First-principles data

Crystal, Case, Method, Remark, "per-cell gain in infrared absorption intensity, given as that of one equally tall line [km/mol]"
OH-terminated α-cristobalite SiO2(101) with 4.9 single Si-OH groups per nm², "gain peak (mostly the O-H stretch of weakly hydrogen-bonded OH bonded to Si) in the infrared difference spectrum (after less before, reacting groups only, field normal to the surface, 20 cm-1 line width) of the step Zn-O-H* + Hf(NMe2)4 → Zn-O-Hf(NMe2)3* + HNMe2 (earlier: ZnMe2 binds at O-H and loses Me as CH4, then H2O replaces the grafted group's Me with OH, releasing CH4), 1.6 nm² supercell", r2SCAN+rVV10, not checked against measurements; the product may have lower forms, 19